* Rb₃IrO₄ (I4/mmm): DFT-r2SCAN distance to the next valence band of its spin 0.00 eV
* Co₂IrO₆ (P4₂/mnm): r2SCAN+U distance to the next valence band of its spin 0.16 eV
* Ag₂MgZr₂F₁₄ (C2/m): DFT-r2SCAN distance to the next valence band of its spin 0.06 eV
* CaFe₂O₄ (I4₁/amd): r2SCAN+U distance to the next valence band of its spin 0.00 eV
* Ca₃Mn₂O₈ (R-3m): r2SCAN+U distance to the next valence band of its spin 0.01 eV
* NaPbMnBr5 (C2/c): r2SCAN+U+rVV10 distance to the next valence band of its spin 0.19 eV
* CoSe (P-3m1): r2SCAN+rVV10 distance to the next valence band of its spin 0.00 eV
* UHBrCl (R3m): r2SCAN+rVV10 distance to the next valence band of its spin 0.00 eV
* Sr2CrSbO6 (P21/c): r2SCAN+U distance to the next valence band of its spin 0.14 eV
* CsCeSnSe₃ (P2₁/m): r2SCAN+rVV10 distance to the next valence band of its spin 0.00 eV, distance to the valence top of the other spin 0.85 eV
* FrNpS2 (P63/mmc): r2SCAN+rVV10 distance to the next valence band of its spin 0.00 eV
* Li3MnSbO6 (C2): r2SCAN+U distance to the next valence band of its spin 0.12 eV
* NiScIO₆ (P-31c): DFT-r2SCAN distance to the next valence band of its spin 0.20 eV
* Tl2ScPuSe4 (P2/m): r2SCAN+rVV10 distance to the next valence band of its spin 0.00 eV
* KNaOsBr₆ (P-31c): r2SCAN+rVV10 distance to the next valence band of its spin 0.01 eV
* RaCoCm₂S₅ (I4/mcm): DFT-r2SCAN distance to the next valence band of its spin 0.15 eV
* Sr2YNpO6 (P21/c): DFT-r2SCAN distance to the next valence band of its spin 0.00 eV
* SrRh₂O₆ (P-31m): DFT-r2SCAN distance to the next valence band of its spin 0.00 eV
* CaWF₅ (P2₁/c): r2SCAN+U distance to the next valence band of its spin 0.00 eV
* TbFe₃(BO₃)₄ (P3₁21): r2SCAN+U distance to the next valence band of its spin 0.00 eV
* TlHoCoCl₆ (P312): r2SCAN+U+rVV10 distance to the next valence band of its spin 0.06 eV
* Fr₂KYbF₆ (Fm-3m): DFT-r2SCAN distance to the next valence band of its spin 0.00 eV, distance to the valence top of the other spin 0.96 eV
* NaCr₂CmO₈ (I-4m2): DFT-r2SCAN distance to the next valence band of its spin 0.00 eV
* Ag₂CuCdCl₆ (P1): DFT-r2SCAN distance to the next valence band of its spin 0.01 eV
* Na₂MnS₃ (C2/m): DFT-r2SCAN distance to the next valence band of its spin 0.00 eV
* PuGeF7 (P21): DFT-r2SCAN distance to the next valence band of its spin 0.00 eV
* WO(PO4) (Fddd): r2SCAN+U distance to the next valence band of its spin 0.27 eV
* NH₄NaMnP₂O₇·3H₂O (Cc): r2SCAN+U distance to the next valence band of its spin 0.13 eV
* SrV(PO₄)₂ (C2/m): r2SCAN+U distance to the next valence band of its spin 0.56 eV
* NaOsH₂Br₈ (C2/m): r2SCAN+rVV10 distance to the next valence band of its spin 0.12 eV
* CrO(PO₄) (Pnma): r2SCAN+U distance to the next valence band of its spin 0.01 eV
* bandylite (Cu[B(OH)₄]Cl): DFT-r2SCAN distance to the next valence band of its spin 0.00 eV